Simulation summary

Crystal  Symmetry  Method  Remark  Magnetic moment [μB per atom]
PrPd2H2 (praseodymium palladium hydride)  P6/mmm, hexagonal  DFT-r2SCAN  4f moments left out  0.0